First-principles data

MgCd2HgTe4 (I-42m)
functional: r2SCAN50
theoretical largest gap near EF: 3.629 eV
theoretical gap between the highest occupied and lowest unoccupied levels: 3.629 eV

Co2PtTe6 (P-31m)
functional: DFT (PBEsol)
second-order elastic constant C33: 68.18 GPa
second-order elastic constant C44: 30.05 GPa
Hill-averaged Poisson ratio: 0.289
longitudinal wave speed cL in a polycrystal: 3.479 km s⁻¹
S-wave velocity of the polycrystalline material: 1.896 km s⁻¹
Debye characteristic temperature from elastic data: 222.8 K